Computed values

Crystal & Symmetry & Case & Theory & Remark & Result \\
\hline
amorphous In-Zn oxide (In:Zn = 1:1) & - & Zn atom (bonded to 4 O; 2.74 Å from the defect) at an O vacancy (charge +2; the missing O was bonded to 2 In and 2 Zn; nearest metals Zn at 2.4 Å, In at 2.5 Å, Zn at 2.7 Å, In at 2.8 Å and Zn at 2.9 Å) & LAK on r²SCAN geometries & such values missed their lab check; a learned potential made the glass & ⁶⁷Zn quadrupolar coupling constant C_Q 28.8 MHz \\
diamond cubic Si & Fd-3m & Al on Si's site next to a vacancy of Si, in its lowest form at each charge & DD-r²SCAN & the spin is unsure & Ω_rel for q = -1 with EF at the valence-band maximum -19.9 Å^3; ΔV_rel (q = -1, EF = EC) -17.2 Å^3; ∂E^f/∂ε_biax, (001) plane, tensile ε > 0, q = -1, EF = VBM 155 meV/%; strain sensitivity of the defect formation energy under [110] uniaxial tensile stress, signed minimum over orientations (q = -1, Fermi level at VBM) 11 meV/%; formation energy change per unit tensile strain under [110] uniaxial stress, highest value over orientations, q = -1, EF at the valence band maximum 134 meV/% \\